Calculated properties

Ca$_2$Pd$_6$B (Fm$\bar{3}$m, no. 225) by r2SCAN meta-GGA -> reflectivity (450 nm) 46 %, reflectivity (550 nm) 52 %, reflectivity (633 nm) 56 %, reflectivity (650 nm) 57 %
Pd$_3$Pt$_3$Al$_2$ (Pmmm, no. 47) by r2SCAN meta-GGA -> reflectivity (450 nm) 61 %, reflectivity (550 nm) 65 %, reflectivity (633 nm) 62 %, reflectivity (650 nm) 61 %